Crystal, Symmetry, Case, Functional, Remark, Spin density integrated over the atom's Voronoi cell [electrons]
monoclinic hafnium oxide, "P21/c, no. 14", "Mo incorporated on the Hf sublattice, charge 0, spin 1, about C1 symmetry, nucleus: Mo with 7 O at 2.01 to 2.19 Å, part of the defect and with the most spin", r2SCAN on HSE06 geometries, -, 1.599
hafnium silicate (HfSiO4), "I41/amd, no. 141", "missing Si atom, charge -1, spin 1/2, about C1 symmetry, nucleus: Si with 4 O at 1.63 Å, 2.91 Å from the atom with the most spin", DD-PBE0 on HSE06 geometries, -, 0.000
4H-silicon carbide, -, "defect pair of B incorporated on the C sublattice and the O interstitial, 4H polytype, charge 0, spin 1/2, on the hexagonal site of C, about Cs symmetry, nucleus: Si with 1 O at 1.63 Å and 3 C at 1.85 Å, 2.68 Å from the atom with the most spin", PBEsol on HSE06 geometries, this charge is never the stable one, 0.018
diamond cubic silicon, "Fd-3m, no. 227", "defect pair of a substitutional B atom and a Si interstitial, charge 0, spin 1/2, about Cs symmetry, nucleus: Si with 4 Si at 2.35 to 2.36 Å, 5.61 Å from the atom with the most spin, mean of 2 alike", r2SCAN on HSE06 geometries, this charge is never the stable one, 0.021
zinc-blende SiGe, -, "defect pair of a missing Si atom and the H interstitial, an ordered alloy, charge 0, spin 1/2, about Cs symmetry, nucleus: Si with 4 Ge at 2.40 Å, 6.05 Å from the atom with the most spin", DD-PBE0 on HSE06 geometries, -, 0.017
α-quartz silica, "P3221, no. 154", "Si interstitial, charge +1, spin 1/2, about C1 symmetry, nucleus: Si with 3 O at 1.59 to 1.62 Å and 1 Si at 2.30 Å, 2.3 Å from the atom with the most spin", DD-PBE0 on HSE06 geometries, the state is in doubt, 0.139
monoclinic gallium oxide, -, "defect pair of C incorporated on the O sublattice and the H interstitial, charge 0, spin 1/2, on the O site with 3 Ga at a mean 1.91 Å, about Cs symmetry, nucleus: C with 1 H at 1.08 Å and 3 Ga at 1.91 to 2.09 Å, part of the defect and with the most spin", r2SCAN on HSE06 geometries, this charge is never the stable one, 0.607
beta-Si3N4, P63/m, "P on Si's site next to a vacancy of N, charge -3, spin 1/2, on the N site with 3 Si at a mean 1.74 Å, about Cs symmetry, nucleus: P with 2 Si at 2.16 Å, part of the defect and with the most spin", DD-PBE0 on HSE06 geometries, its atoms moved far from the named sites, 0.558
wurtzite gallium nitride, "P63mc, no. 186", "defect pair of a missing N atom and the H interstitial, charge +1, spin 1/2, about Cs symmetry, nucleus: Ga with 4 N at 1.94 to 1.95 Å, 3.12 Å from the atom with the most spin, mean of 2 alike", DD-PBE0 on HSE06 geometries, this charge is never the stable one, 0.007
monoclinic zirconia, -, "Fe incorporated on the Zr sublattice, charge -1, spin 5/2, about C1 symmetry, nucleus: Zr with 7 O at 2.03 to 2.31 Å, 3.83 Å from the atom with the most spin", DD-PBE0 on HSE06 geometries, -, 0.011
cubic Y2O3, Ia-3, "vacancy of O, charge +1, spin 1/2, about C1 symmetry, nucleus: Y with 5 O at 2.17 to 2.27 Å, 4.23 Å from the atom with the most spin", DD-PBE0 on HSE06 geometries, -, 0.175
rutile SnO2, P42/mnm, "Si on Sn's site, charge +1, spin 1/2, about C2v symmetry, nucleus: Sn with 6 O at 2.06 to 2.09 Å, 4.87 Å from the atom with the most spin, mean of 4 alike", DD-PBE0 on HSE06 geometries, -, 0.000